PBEsol ΔSCF on r2SCAN+rVV10 geometries gives a surface Pt atom (bonded to 9 Pt, and to Xe of the adsorbate; level with the adsorbate-free surface's top heavy atom) beside reacted XeF2 (split into Xe (on Pt) and 2 × F (on Pt)) on bare (111)-oriented platinum surface (adsorbate coverage of 0.94 per nm²) (remark: its lab check passed, but had no case like this; other products may be lower) a Pt 4f7/2 core-level binding energy (CLBE, Fermi-level reference, aligned to one measured peak) of 70.73 eV and a Pt 4f7/2 binding energy shift relative to the substrate peak of -0.33 eV.